| crystal | space group | system | theory | remark | result |
|---|---|---|---|---|---|
| Rb2AsP2 | Fmmm | Sn substituting for As, 1 in 6 | DFT-PBEsol | doubtful | net spin moment of the cell 0.318 μB; largest spin moment on one atom 0.034 μB |
| L12 VPd3 | - | - | optB86b-vdW | - | net moment 0.31 μB/atom |
| YPd4P2 | P42/mnm, tetragonal | neutral Va_Pd center, 28-atom cell, from the pure elements | MS0 | doubtful: it includes the strain energy of another functional's geometry | defect formation energy 1.15 eV |
| TiRu5Al4 | P4/mmm, tetragonal | neutral Ru_Al center (site 1 of 2), 40-atom cell, from the pure elements | PET-OMat-S (machine-learned potential) | - | defect formation energy 1.94 eV |
| Sr2Pd3AsP2 | Immm, orthorhombic | neutral Va_Pd center (site 2 of 4), 32-atom cell, from the pure elements | DFT-r2SCAN | - | defect formation energy 1.17 eV |
| magnesium titanate (MgTiO3) | P-1, triclinic | (100)-oriented surface, 10.0 Å film | r2SCAN+D3(BJ) | - | ionization energy 5.85 eV |
| CdI2-type hafnium ditelluride | - | Ge_Te center, 1 in 18 | MS0 | doubtful | density of states within about 0.4 eV of the Fermi level 0.286 states/eV per atom |
| CaPtGa | P-6m2, hexagonal | (11-20)-oriented surface, 4.3 Å film | DFT-HSE06 | - | calculated band gap 0.00 eV |